First-principles data

* cubic perovskite rubidium calcium hydride: optB88-vdW frequency of the lowest Γ-point optical mode (negative values denote imaginary frequencies) 108.0 1/cm
* LiRbHgTe (F-43m): WC frequency of the lowest Γ-point optical mode (negative values denote imaginary frequencies) 45.43 1/cm
* tetragonal PtCuAl2 (I4/mmm, #139): PET-OMat-S (machine-learned potential) (remark: doubtful: it relaxed to a cell whose proportions differ from the given one's by over 8%) frequency of the lowest Γ-point optical mode (negative values denote imaginary frequencies) 56.11 1/cm
* monoclinic CaO4 (P2/m, #10): DFT-LDA frequency of the lowest Γ-point optical mode (negative values denote imaginary frequencies) 73.36 1/cm
* trigonal ScGeTe3 (P-31m, #162), using the ScSiTe3 cell parameters: PET-OMat-S+D3(BJ) (machine-learned potential) frequency of the lowest Γ-point optical mode (negative values denote imaginary frequencies) 49.24 1/cm
* monoclinic SO3 (sulfuric anhydride) (P21/c, #14), (010)-plane biaxial strain: +3%: HSE06+D3(BJ) frequency of the lowest Γ-point optical mode (negative values denote imaginary frequencies) 33.63 1/cm
* cubic RhIn2 (Fm-3m, #225), using the AuIn2 cell parameters: BEEF-vdW frequency of the lowest Γ-point optical mode (negative values denote imaginary frequencies) 79.16 1/cm
* monoclinic SeO3 (selenium(VI) oxide) (P21/c, #14): HSE06+D3(BJ) frequency of the lowest Γ-point optical mode (negative values denote imaginary frequencies) 41.11 1/cm
* tetragonal Mn4Al3Ge (P4/mmm, #123): PET-OMat-S (machine-learned potential) (remark: doubtful: it relaxed to a cell whose proportions differ from the given one's by over 8%) frequency of the lowest Γ-point optical mode (negative values denote imaginary frequencies) 107.5 1/cm
* tetragonal MoS2 (molybdenum(IV) sulfide) (P42/mnm, #136): DFT-LDA frequency of the lowest Γ-point optical mode (negative values denote imaginary frequencies) -68.82 1/cm
* monoclinic K4HClBr2 (P2/m, #10), (001)-plane biaxial strain: +2.25%: DFT (PBEsol) frequency of the lowest Γ-point optical mode (negative values denote imaginary frequencies) 44.61 1/cm, direction-averaged optical dielectric constant 2.595, direction-averaged n(0) 1.611
* orthorhombic CaLaPdZn2 (Imm2, #44): DFT (PBEsol) frequency of the lowest Γ-point optical mode (negative values denote imaginary frequencies) 76.82 1/cm
* orthorhombic PtSnS (Pca21, #29): PET-MAD-S 1.6 (machine-learned potential) frequency of the lowest Γ-point optical mode (negative values denote imaginary frequencies) 88.28 1/cm, average lattice thermal conductivity at room temperature 15.33 W m⁻¹ K⁻¹, κ_l,avg (300 K, no isotope scattering) 15.91 W m⁻¹ K⁻¹
* rhombohedral PbSnSSe (R-3m, #166): r2SCAN meta-GGA frequency of the lowest Γ-point optical mode (negative values denote imaginary frequencies) -45.68 1/cm
* trigonal PbSi3 (P3m1, #156): r2SCAN meta-GGA (remark: metallic, and in good metals electrons carry most of the heat; the lattice part leaves out scattering by electrons, so may be too high) frequency of the lowest Γ-point optical mode (negative values denote imaginary frequencies) 62.64 1/cm, average lattice thermal conductivity at room temperature 31.32 W m⁻¹ K⁻¹, phonon thermal conductivity κ_ph in the plane normal to c at room temperature 37.12 W m⁻¹ K⁻¹, κ_L along the c axis at room temperature 19.73 W m⁻¹ K⁻¹, κ_l,avg (300 K, no isotope scattering) 32.24 W m⁻¹ K⁻¹
* FeGaSi (F-43m), on the lattice of FeGaGe: r2SCAN meta-GGA (remark: doubtful: the cells may be in different spin or electronic states, so their differences needn't come from the stated change) frequency of the lowest Γ-point optical mode (negative values denote imaginary frequencies) 215.6 1/cm
* tetragonal CaRuSi2 (P4/mmm, #123): SOGGA11 frequency of the lowest Γ-point optical mode (negative values denote imaginary frequencies) 42.60 1/cm
* HfSeTe (P3m1), +1.2% uniaxial strain along [11-20]: r2SCAN+D3(BJ) frequency of the lowest Γ-point optical mode (negative values denote imaginary frequencies) 16.58 1/cm
* Ti3MoAl4 (C2/m): DFT (PBEsol) frequency of the lowest Γ-point optical mode (negative values denote imaginary frequencies) 128.3 1/cm, electron-phonon coupling constant λ 0.409, 300 K electron mean free path 5.047 nm
* tetragonal La3RuZn2 (P4/mmm, #123): HSE06 hybrid DFT frequency of the lowest Γ-point optical mode (negative values denote imaginary frequencies) 48.99 1/cm
* Sr2Ru4Ge2AsP (Amm2), +2% biaxial strain in the (100) plane: MACE-MPA-0 (machine-learned potential) frequency of the lowest Γ-point optical mode (negative values denote imaginary frequencies) 81.32 1/cm
* solid hydrogen peroxide (HO): rVV10 frequency of the lowest Γ-point optical mode (negative values denote imaginary frequencies) 99.62 1/cm
* monoclinic Ti2Ta2C3 (C2/m, #12), using the Cr2Ta2C3 cell parameters: DFT (PBEsol) frequency of the lowest Γ-point optical mode (negative values denote imaginary frequencies) 145.6 1/cm
* trigonal HgAlSI (P3m1, #156): rVV10 frequency of the lowest Γ-point optical mode (negative values denote imaginary frequencies) 20.61 1/cm